A 2D slab of WTeSe was studied in LDA, where its electron affinity (EA) equals 3.87 eV.
A sheet of SnSSe was studied in SCAN, where its electron affinity (EA) equals 5.32 eV.
A 2D slab of In4TeSeS2 (+2% uniaxial strain in its plane, at right angles to a shortest lattice vector) was studied in PBEsol (remark: doubtful), where its electron affinity (EA) equals 4.51 eV.
A 2D slab of BiInSe3 was studied in PBE, where its electron affinity (EA) equals 5.10 eV.
Within LDA, a sheet of InGaSe2 (remark: doubtful) is found to have an electron affinity (EA) of 4.52 eV.
Within PBE, a 2D slab of NaBiCl4 is found to have an electron affinity (EA) of 4.67 eV.
A 2D slab of MoCl3 was studied in PBE (remark: not the ground state), where its electron affinity (EA) equals 4.76 eV.
A sheet of Bi4Se3Te3 was studied in revPBE+D3(BJ), where its electron affinity (EA) equals 4.53 eV.
A sheet of Bi2InSbS6 was studied in HSE06@PBE (remark: doubtful), where its electron affinity (EA) equals 4.62 eV.
A 2D slab of Sc2Te3 was studied in r2SCAN, where its electron affinity (EA) equals 4.76 eV.
Within PBE, a 2D slab of AsI3 is found to have an electron affinity (EA) of 4.05 eV.
A sheet of SnGeS2 (on the lattice of SnGeSe2) was studied in LDA, where its electron affinity (EA) equals 4.05 eV.